Calculated properties

When a surface O atom (bonded to H and Ga, and to Hf of the adsorbate; 1.0 Å below the adsorbate-free surface's top heavy atom) beside the adsorbed product of the step O-H* + Hf(NMe2)4 → O-Hf(NMe2)3* + HNMe2 on amorphous InGaZnO$_{4}$ with a surface OH density of 6.9 nm⁻² (0.86 nm⁻² coverage) is calculated with r²SCAN ΔSCF on r²SCAN+rVV10 geometries (remark: its lab check passed, but had no case like this; one small patch, and a learned potential made the glass; the surface is metastable, as it has a lower form; the product may have lower forms), the O 1s BE (vs. E$_{vac}$ of the adsorbate-free surface, one-point calibration to experiment) is 536.18 eV, the XPS chemical shift of O 1s from the substrate component is 1.63 eV, the O 1s XPS shift due to initial-state effects, measured from the substrate's own peak is 0.52 eV and the final-state contribution to the O 1s core-level shift relative to the substrate peak is 1.11 eV.
We ran PBEsol on HSE06 geometries on the complex formed by interstitial oxygen and a tin-on-silicon substitution (O$_{\mathrm{i}}$–Sn$_{\mathrm{Si}}$) in quartz (SiO$_{2}$) [P3$_{2}$21, trigonal] (charge +1, spin 1/2, about C1 symmetry, nucleus: Si with 4 O at 1.59 to 1.62 Å, 5.17 Å from the atom with the most spin) and found that its spin density integrated over the atom's Voronoi cell is 0.000 electrons.
When a supported Mn_2 cluster on bare m-HfO$_{2}$($\bar{1}$11) (lowest-energy isomer identified, without surface reaction) is calculated with HSE06+D3(BJ)//r²SCAN+rVV10 (remark: the same calculation in r2SCAN+rVV10 missed its lab check), the average binding energy per atom of the supported cluster, free-atom reference (positive = bound) is 1.44 eV.
We ran PBEsol ΔSCF on r²SCAN+rVV10 geometries on an Al atom (in AlCl2; bonded to 2 Cl, and to 3 Ru of the surface) of reacted AlCl3 (split into AlCl2 (on Ru) and Cl (on Ru)) on pristine Ru(0001) (0.99 nm⁻² coverage) (remark: its lab check passed, but had no case like this; its calibration, in a metal, may not carry over; other products may be lower) and found that its E$_{B}$(Al 2p3/2) (E$_{F}$ = 0, calibrated to one experimental line) is 72.97 eV.